[r2SCAN] trigonal Pt4S4Se3Te [P3m1], neutral sulfur vacancy (site 4 of 4), supercell size: 36 atoms: density of states within about 0.4 eV of the Fermi level = 0.206 states/eV per atom
[PBEsol] rhombohedral AlNiPtLa [R3m], neutral antisite nickel on the platinum sublattice, supercell size: 32 atoms: density of states within about 0.4 eV of the Fermi level = 0.588 states/eV per atom